First-principles data

otherwise clean Ge(111)-2×2 with adatoms, reaction H* + H* → H2(g) (recombinative desorption) at an adatom and the nearest rest atom (Ge-H and Sn-H), 1.66 nm² supercell
functional: transition-state theory on r2SCAN+rVV10
remark: this method missed its lab check on barriers
log10 of the rate constant of crossing the barrier in s⁻¹ (300 °C): 3.3
log10 of the rate constant of crossing the barrier in s⁻¹ (400 °C): 4.7
log10 of the rate constant of crossing the barrier in s⁻¹ (500 °C): 5.8

rutile O2Ti in P42/mnm, O vacancy (V_{O}), μ_tot(q = +1) = 1 μB, μ_tot(q = 0) = 2 μB
functional: HISS
remark: depends on the cell's size; from an extrapolated curve; such barriers missed their lab check, and real ones can be far lower
classical capture barrier from the configuration-coordinate curves (electron capture at charge +1): 0.03 eV
Marcus capture barrier (electron capture at charge +1): 0.03 eV

dissociation of adsorbed HCOOH into adsorbed HCO and adsorbed OH on Rh(111) bearing 1.3 acetylacetonate ligands per nm², 1.57 nm² cell, acac: acetylacetonate
functional: optB88-vdW//rev-vdW-DF2
remark: the same calculation in rev-vdW-DF2 missed its lab check on clean surfaces' barriers; the barrier may be too high, as the path starts above the reactants' lowest state; any barrier to entering the layer is left out
energy of the transition state relative to the gas-phase reactant: -0.32 eV

Ti2CN in I41/amd, Bi on C's site, an ordered alloy
functional: DFT (r2SCAN)
remark: not checked against measurements
solution energy (against bulk Bi and diamond): 10.60 eV

second intermediate along the pathway by which HF breaks the Si–O bond of SiF3-OSiH3 (a cluster representing SiO2) in water, 2 further explicit waters, etchant at 1 mol/L, associative path; at this point: adduct
functional: ωB97M-V/SMD//B3LYP-D4
Si-O Wiberg bond order (bond to the leaving group): 0.41
intrinsic atomic orbital charge on the central Si: 2.01 e
intrinsic atomic orbital charge on the leaving O: -0.84 e

bare a-InGaZnO4, etch step *GaF + HF(g) → *GaF-F + H (on 1 O), where F is shared with In (HF splitting its H-F bond; once the site has reacted with 1 HF), at a site with one Ga that starts bonded to O at 1.87, O at 1.89, O at 1.90, O at 1.94 and F at 2.20 Å, 1.16 nm² cell
functional: r2SCAN+rVV10
remark: one patch of a glass that a learned potential made; the reference surface relaxed to a lower form; the saddle covers only a later part of the step; charges from the smooth valence density
Bader charge of the reacting O atom at the transition state: -1.32 e
Bader charge of the reacting Ga atom at the transition state: 1.95 e
Bader charge of the reacting F atom at the transition state: -0.78 e
Bader charge of the reacting H atom at the transition state: 0.69 e

amorphous oxide of In and Ga in the atomic ratio 2:1, In atom (bonded to 5 O; 3.48 Å from the defect) at interstitial H (charge -1; as H on metal; nearest metals Ga at 1.6 Å, In at 2.1 Å, Ga at 3.0 Å, Ga at 3.1 Å and Ga at 3.4 Å)
functional: DFT (r2SCAN)
remark: not checked against measurements; a learned potential made the glass; usually not the lowest form at this charge; without the cell's charged background, about 0.2 eV higher per unit of positive charge; with the core hole its sign may differ
initial-state In 1s binding-energy shift (relative to its element's mean in the defect-free film): -0.07 eV
initial-state In 1s binding-energy shift (relative to the same atom without the defect): 0.01 eV

amorphous In-Zn oxide (In:Zn = 1:5), In atom (bonded to 6 O; 3.59 Å from the defect) at an O vacancy (charge +2; the missing O was bonded to 4 Zn; nearest metals Zn at 2.2 Å, Zn at 2.2 Å, Zn at 2.3 Å, Zn at 2.6 Å and In at 2.9 Å)
functional: DFT (r2SCAN)
remark: not checked against measurements; a learned potential made the glass; without the cell's charged background, about 0.2 eV higher per unit of positive charge; with the core hole its sign may differ
initial-state In 1s binding-energy shift (relative to its element's mean in the defect-free film): -0.47 eV
initial-state In 1s binding-energy shift (relative to the same atom without the defect): -0.19 eV

bare NiSi(010), in the setting Pnma, whose b is the shortest axis, C atom (bonded to 2 H, N and C; C-N 1.49 Å, C-C 1.52 Å; one of 2 alike) of intact adsorbed SiH2(NEt2)2, coverage 0.44 per nm²
functional: RPBE ΔSCF on r2SCAN+rVV10 geometries
remark: not checked against measurements; the thin slab distorts; the surface is metastable, as it has a lower form
core-level C 1s binding-energy shift (relative to C bonded to 2 H, N and C in gaseous SiH2(NEt2)2, after adding the adsorbate-free surface's work function): -0.72 eV

the aqueous cleavage of the Ge-O bond of Ge(OH)F2-OSiH3 (a cluster model of SiGe's oxide) by F⁻, 3 further explicit waters, etchant at 1 mol/L, associative path
functional: B3LYP-D4/C-PCM
remark: this method missed its lab check
Gibbs energy rise at 25 °C (between the two points that set ωB97M-V's barrier): 42.6 kJ/mol

4H-SiC in P63mc, Be on Si's site next to Ga on Si's site, 4H polytype, charge 0, spin 1/2, on the hexagonal site of Si and the hexagonal site of Si, about C1 symmetry, nucleus: Si with 4 C at 1.86 to 1.90 Å, 1.86 Å from the atom with the most spin
functional: hybrid DFT (HSE06)
remark: not fully relaxed; probably depends on the cell's size
net spin on the atom (in its Voronoi cell): -0.001 electrons
net s spin on the atom (in its PAW sphere): -0.001 electrons
net p spin on the atom (in its PAW sphere): -0.003 electrons
net d spin on the atom (in its PAW sphere): 0.004 electrons

aqueous cleavage of the Si-O bond of Si(OSiH3)2(O⁻)-OSiH3 (a cluster model of SiO2 in an alkali) by water, neat H₂O, associative path, 3 added explicit H₂O
functional: ωB97M-V/C-PCM//B3LYP-D4
remark: this method missed its lab check
Gibbs energy barrier at 25 °C (largest rise from the reactants or any minimum reached first): 66.2 kJ/mol
log10 of the Eyring rate per bond in s⁻¹ (25 °C, in pure water): 1.2

monoclinic HfO2 in P21/c, C on O's site next to Lu on Hf's site, charge +2, spin 1/2, on the O site with 3 Hf at a mean 2.08 Å, about C1 symmetry, nucleus: Hf with 6 O at 2.06 to 2.22 Å and 1 C at 2.30 Å, 2.3 Å from the atom with the most spin
functional: r2SCAN on HSE06 geometries
net spin on the atom (in its Voronoi cell): 0.096 electrons

cubic AsB, substitutional Sb impurity at the B site (Sb_{B}), μ_tot(q = +2) = 0 μB, μ_tot(q = +1) = 1 μB
functional: HISS
remark: such values missed their lab check
vertical emission energy if radiative (electron capture at charge +2): 0.72 eV
vertical photoionization energy (electron release from charge +1): 0.90 eV
vertical emission energy if radiative (hole capture at charge +1): 1.25 eV
vertical photoionization energy (hole release from charge +2): 1.43 eV

the second transition state in the aqueous cleavage of the Si-O bond of Si(OH)2F-OSiH3 (a cluster model of SiO2) by HF, 2 further explicit waters, etchant at 1 mol/L, associative path; at this point: H transfer
functional: ωB97M-V/SMD//B3LYP-D4
Si-O Wiberg bond order (bond to the leaving group): 0.45
intrinsic atomic orbital charge on the central Si: 1.97 e
intrinsic atomic orbital charge on the leaving O: -0.92 e

Al–P bond oxidation in Al(OH)2(H2O)-PH2 (AlP cluster model) by aqueous Br2, microsolvated by 3 additional H2O, c(etchant) = 1 mol/L, oxidation in multiple steps
functional: ωB97M-V/SMD//B3LYP-D4
remark: this method missed its lab check; rough, as its top isn't a saddle; the metal has fewer neighbors than in many solids, so may react far more easily than its film; the metal may hold too few waters; ωB97M-V's barriers on metals are below measured ones
Gibbs energy barrier at 25 °C (largest rise from the reactants or any minimum reached first): 4.3 kJ/mol
log10 of the Eyring rate per bond in s⁻¹ (25 °C, 1 mol/L of etchant): 12.0

aqueous cleavage of the Si-O bond of Si(SiH3)3-OH (a cluster model of silicon) by F⁻, plus 3 explicit H2O, etchant conc. 1 M, proceeding associatively
functional: LC-ωPBE-D3(BJ)/SMD//B3LYP-D4
remark: this method missed its lab check; the change with temperature is unreliable; rough, as its top isn't a saddle
log10 of the Eyring rate per bond in s⁻¹ (80 °C, 1 mol/L of etchant): -2.3

gaseous Ta(NMe2)5, name: pentakis(dimethylamido)tantalum (PDMAT)
functional: binary-encounter-Bethe (BEB) theory on G0W0 levels//ωB97X-D3(BJ)
remark: not checked against measurements
total electron-impact ionization cross section at 8 eV: 0.279 Å²
total electron-impact ionization cross section at 10 eV: 2.01 Å²
total electron-impact ionization cross section at 12 eV: 4.20 Å²
total electron-impact ionization cross section at 15 eV: 9.37 Å²
total electron-impact ionization cross section at 20 eV: 20.6 Å²
total electron-impact ionization cross section at 30 eV: 36.5 Å²

extra Ir atom in PSG with P:Si = 1:8, net charge +1, mean of per-cell minimum-energy sites
functional: DFT (r2SCAN)
remark: the glass is a bond-switching model
Bader charge of Ir: 0.45 e
net spin moment: 0.7 μB

alpha-quartz O2Si in P3221, Hf-Ge pair (Hf_{Si}–Ge_{Si}), charge -1, spin 1/2, about C1 symmetry, nucleus: O with 1 Si at 1.59 Å and 1 Ge at 1.83 Å, 1.83 Å from the atom with the most spin
functional: r2SCAN on HSE06 geometries
remark: a lower, rearranged state exists
quadrupole coupling eQVzz/h of ¹⁷O: -4.43 MHz
net spin on the atom (in its Voronoi cell): 0.133 electrons

amorphous In-Ga-Zn oxide (In:Ga:Zn = 1:3:6), Zn atom (bonded to 4 O; 2.72 Å from the defect) at an O vacancy (charge 0; the missing O was bonded to 1 Ga and 3 Zn; nearest metals Ga at 1.6 Å, Zn at 1.7 Å, Zn at 1.8 Å, Zn at 2.7 Å and Zn at 3.0 Å)
functional: LAK on r2SCAN geometries
remark: such values missed their lab check; a learned potential made the glass
quadrupole coupling C_Q of ⁶⁷Zn: 27.9 MHz

Al2Au in Fm-3m, one P atom captured by the Al monovacancy, P coordination: 4 Au + 6 Al
functional: DFT (r2SCAN)
shortest P-Au distance: 2.58 Å
shortest P-Al distance: 3.06 Å
distance of P from the nearest ideal Al site (a vacated one): 0.00 Å

reaction Cu(hfac)(cod)(g) + 2 AlH3(N(CH3)3)(g) → CuAl(s) + AlH2(hfac)(g) + cod(g) + 2 N(CH3)3(g) + 2 H2(g), cod: 1,5-cyclooctadiene, hfac: hexafluoroacetylacetonate
functional: r2SCAN+rVV10//rev-vdW-DF2
remark: this method missed its lab check, putting depositions too far uphill
electronic reaction energy: -1.34 eV
reaction free energy with each gas at 1 bar (200 °C): -3.40 eV
reaction free energy with each gas at 1 bar (300 °C): -3.80 eV
reaction free energy with each gas at 1 bar (400 °C): -4.19 eV

reaction MoH2Cp2* + O* → MoH2(cyclo[CCHCHCHCH])(Cp)* + OH* on Mo(110) precovered with 6.8 O per nm², supercell area of 1.75 nm²
functional: rev-vdW-DF2
remark: this method missed its lab check on clean surfaces' barriers; an adsorbate's ring lies on the surface, and has nearly left its metal
activation barrier from the separately adsorbed reactants: 1.54 eV

w-AlN, Ga-C pair (Ga_{Al}–C_{N}), charge +1, spin 1, about C1 symmetry, nucleus: Ga with 3 N at 1.90 to 1.94 Å and 1 C at 2.00 Å, part of the defect, 2.0 Å from the atom with the most spin
functional: DD-PBE0 on HSE06 geometries
remark: the isotropic part lacks core polarization
isotropic ⁶⁹Ga hyperfine coupling a: -81.1 MHz
axial ⁶⁹Ga hyperfine coupling b (A∥ = a + 2b): 10.5 MHz

gaseous Mo(CO)5(PH3), name: pentacarbonyl(phosphine)molybdenum
functional: ωB97M-V//ωB97X-D3(BJ)
C 2p share of the extra electron's orbital in the fragmented anion: 44 %
Mo 4d share of the extra electron's orbital in the fragmented anion: 19 %
O 2p share of the extra electron's orbital in the fragmented anion: 18 %
P 3p share of the extra electron's orbital in the fragmented anion: 6 %
share of the extra electron's orbital in the fragmented anion that lies outside the free atoms' occupied shells: 7 %
root-mean-square radius of the extra electron's orbital in the fragmented anion: 2.4 Å

B1 MgO, Ti-B pair (Ti_{Mg}–B_{Mg}), charge -1, spin 1, about Cs symmetry, nucleus: O with 5 Mg at 1.98 to 2.06 Å, 4.7 Å from the atom with the most spin
functional: hybrid DFT (HSE06)
principal ¹⁷O hyperfine value (smallest in size): -2.78 MHz
principal ¹⁷O hyperfine value (middle in size): -2.80 MHz
principal ¹⁷O hyperfine value (largest in size): -4.51 MHz
core-polarization part of the isotropic ¹⁷O hyperfine coupling: 0.32 MHz

precursor complex for gas-phase protolysis, Mo(N(CH3)2)4 + N2H4 → Mo(N(CH3)2)3(NH2NH) + HN(CH3)2, calculated as a singlet
functional: PBE0-D3(BJ)//ωB97X-D3(BJ)
remark: not checked against measurements
enthalpy at 298 K relative to the separated reactants: -15.0 kJ/mol

wurtzite OZn, substitutional Pt impurity at the Zn site (Pt_{Zn}), -1 charge state with 1 unpaired electron, Pt relaxed away from the lattice site, without free-carrier scattering, 1e20 defects per cm³, orientationally averaged
functional: PBEsol (partly with r2SCAN force constants) + T-matrix and Boltzmann transport
remark: the same calculation in r2SCAN missed its lab check on dopants that give free carriers; the defect's scattering is probably a little low; leaves out scattering by the defect's spin or reorientation
reduction of the lattice thermal conductivity at 300 K: 59 %
added thermal resistivity at 300 K: 31 m K/kW

MoSi2 in I4/mmm, Fe diffusion via vacancies, replacing molybdenum, with a molybdenum-site vacancy as its partner
functional: optB86b-vdW on r2SCAN geometries
remark: not checked against measurements; may not be converged with the cell's size
solute-vacancy binding energy (positive if they attract): 0.09 eV

H-decorated V_N near the interface between SiO2 and the polar GaN surfaces, interface 1 (SiO2 on Ga-polar GaN(0001)), 1.3 Å into the GaN
functional: TASK
remark: one site in one model; shallow levels aren't counted; the passivant doesn't stay bonded at the defect; includes a wider rearrangement of the stack; its depth differs with its charge
stable charge with the Fermi level at the VBM of GaN: 4 e
stable charge with the Fermi level at the CBM of GaN: 0.00 e

amorphous In-Ga-Zn oxide (In:Ga:Zn = 3:1:2), O atom (neighbours Ga at 1.95 Å (which has 5 O), Zn at 1.97 Å (4 O), In at 2.17 Å (6 O), In at 2.43 Å (6 O)), defect-free, quenched sample 2, 1 eV broadening, energy scale calibrated to ZnO's measured peak
functional: r2SCAN with half a core hole
remark: such values missed their lab check; a learned potential made the glass
onset of the O K-edge absorption (where the cross-section reaches 0.25 Mb): 531.93 eV
centroid of the O K-edge absorption (over 528 to 548 eV): 538.52 eV
peak energy of the O K-edge absorption (1st of 3 peaks): 536.9 eV
peak energy of the O K-edge absorption (2nd of 3 peaks): 539.7 eV
peak energy of the O K-edge absorption (3rd of 3 peaks): 544.2 eV